Calculated properties

formula; symmetry; functional; result
CoTi3Se6; R-3; DFT-r2SCAN; "solar absorptance α_s (flat surface) 60 %; daylight transmittance at a film thickness of 10 nm 42 %; plasmonic figure of merit −ε′/ε″ at 633 nm 0.00; R at 633 nm 37 %; imaginary part of the interband dielectric function averaged over 800–2500 nm 16.0; spectrally averaged (700–1350 nm) volume-normalised absorption of a small nanosphere in water 7.0 μm² per μm³"
MnGe2Te4; R-3m; DFT-r2SCAN; "solar absorptance α_s (flat surface) 54 %; daylight transmittance at a film thickness of 200 nm 0.00 %; plasmonic figure of merit −ε′/ε″ at 555 nm 0.00; R at 555 nm 43 %"